First-principles data

| compound | symmetry | case | method | result | expt. |
|---|---|---|---|---|---|
| Ca$_2$CdSe$_3$ | Cc, No. 9 | - | r2SCAN+rVV10 | density 3.65 g cm⁻³; energy relative to competing phases 252 meV atom⁻¹; cohesive energy 3.86 eV per atom | - |
| rutile TiO$_2$ | - | - | HSE06 hybrid DFT | calculated energy band gap 3.38 eV | band gap = 3.05 eV (rutile, approximate) |
| hexagonal YGaO$_3$ | P6$_3$cm, No. 185 | - | HSE06 hybrid DFT | calculated direct gap E$_g$^dir 4.76 eV; calculated band-gap energy (incl. SOC) 4.74 eV | - |
| Sc5SbSe4 | R-3m | - | r2SCAN+rVV10 | spectral bandwidth of optical hyperbolicity 0.00 eV; chroma 12; lightness L* 60.2; a* (+ red, − green) 7; color coordinate b* 10; plasma energy (minimum over polarisation directions) 3.54 eV | - |
| Ti4V3 | R-3m | (02-27) surface | r2SCAN meta-GGA | surface energy per unit area 1.92 J/m^2 | - |
| Zr$_2$NiGe$_2$ | C2/m, No. 12 | - | r2SCAN, from the Fermi surface | direction-averaged plasma frequency 2.62 eV | - |
| Sr$_3$In$_2$ | I4/mmm, No. 139 | - | r2SCAN+rVV10 | magnetization M 0.00 μB/atom | - |
| Ba$_6$HfO$_8$ | Fm$\bar{3}$m, No. 225 | - | HSE06 hybrid DFT | calculated direct gap E$_g$^dir 3.81 eV; calculated band-gap energy (incl. SOC) 3.74 eV | - |